Task: estimate the r²SCAN result for BaPt2P2 (I4/mmm).
Answer: interband ε2 (3 eV) 7.0 and interband ε2 (5 eV) 6.2

Q: What does r²SCAN give for half-Heusler MnNiAs?
A: The interband ε2 (3 eV) is 13 and the interband ε2 (5 eV) is 9.0.

Q: What does r²SCAN give for MgZr₆Zn₂ (C2/m)?
A: The interband ε2 (3 eV) is 17 and the interband ε2 (5 eV) is 7.8.

Q: What does r²SCAN give for MgCu6Al8 (R-3)?
A: The interband ε2 (0.5 eV) is 43, the interband ε2 (0.75 eV) is 20, the interband ε2 (1 eV) is 21, the interband ε2 (1.25 eV) is 23, the interband ε2 (1.5 eV) is 22 and the interband ε2 (2 eV) is 28.

Task: estimate the r²SCAN+rVV10 result for ScSnTe (P4/nmm).
Answer: interband ε2 (0.5 eV) 30, interband ε2 (0.75 eV) 21, interband ε2 (1 eV) 9.1, interband ε2 (1.25 eV) 5.8, interband ε2 (1.5 eV) 14 and interband ε2 (2 eV) 12

Task: estimate the r²SCAN result for Ba₄AuN (Cmcm).
Answer: interband ε2 (0.5 eV) 39, interband ε2 (0.75 eV) 23, interband ε2 (1 eV) 14, interband ε2 (1.25 eV) 10, interband ε2 (1.5 eV) 7.0 and interband ε2 (2 eV) 4.1

Q: What does r²SCAN give for Y₄ScCu₅ (P4/mmm)?
A: The interband ε2 (0.5 eV) is 56, the interband ε2 (0.75 eV) is 52, the interband ε2 (1 eV) is 31, the interband ε2 (1.25 eV) is 12, the interband ε2 (1.5 eV) is 7.1 and the interband ε2 (2 eV) is 5.8.

Task: estimate the r²SCAN result for Ta₄CuGaC₂ (P6̄m2).
Answer: interband ε2 (3 eV) 17 and interband ε2 (5 eV) 9.1

Task: estimate the r²SCAN+rVV10 result for Bi (bismuth) (Cmmm).
Answer: interband ε2 (3 eV) 0.80 and interband ε2 (5 eV) 0.34

Task: estimate the r²SCAN+rVV10 result for LaAcTh₂As₄ (P2/m).
Answer: interband ε2 (3 eV) 7.4 and interband ε2 (5 eV) 8.4

Q: What does r²SCAN+rVV10 give for Y₄Te₃ (I4̄3d)?
A: The interband ε2 (3 eV) is 6.2 and the interband ε2 (5 eV) is 7.6.

Task: estimate the r²SCAN result for Ba₂AuGa₄Ge₃ (P4̄m2).
Answer: interband ε2 (0.5 eV) 72, interband ε2 (0.75 eV) 38, interband ε2 (1 eV) 31, interband ε2 (1.25 eV) 26, interband ε2 (1.5 eV) 27 and interband ε2 (2 eV) 20

Task: estimate the r²SCAN result for La₄AgC (C2/c).
Answer: interband ε2 (3 eV) 9.4 and interband ε2 (5 eV) 4.6

Q: What does r²SCAN give for Hf₂ZrRu (P4/mmm)?
A: The interband ε2 (0.5 eV) is 52, the interband ε2 (0.75 eV) is 39, the interband ε2 (1 eV) is 33, the interband ε2 (1.25 eV) is 26, the interband ε2 (1.5 eV) is 24 and the interband ε2 (2 eV) is 22.

Task: estimate the r²SCAN result for VMoRhPt (Pmmm).
Answer: interband ε2 (3 eV) 27 and interband ε2 (5 eV) 9.1

Task: estimate the r²SCAN result for Y₄Ru₂Pt (R3̄m).
Answer: interband ε2 (3 eV) 12 and interband ε2 (5 eV) 9.3